| crystal | space group | system | functional | result |
|---|---|---|---|---|
| V6Mo5Ir | Immm, No. 71 | neutral vacant vanadium site (8-fold site), cell size N_atoms = 24 | PBEsol | density of states within about 0.4 eV of the Fermi energy 0.753 states/eV per atom |
| In6Se7S | R-3m | middle pair | r2SCAN+D3(BJ) | density of states within about 0.4 eV of the Fermi energy 0.169 states/eV per atom; energy of the pair relative to the two isolated defects -0.011 eV |
| CaCu2Zn2 | I4/mmm, No. 139 | neutral vacant copper site (6-fold site), cell size N_atoms = 30 | PBEsol | density of states within about 0.4 eV of the Fermi energy 0.456 states/eV per atom |
| CoPdPt2Cu10 | Pm, No. 6 | - | OFR2 | density of states within about 0.4 eV of the Fermi energy 0.444 states/eV per atom; spin polarization near the Fermi level -23.52 %; maximum atom-resolved spin moment 1.759 Bohr magnetons |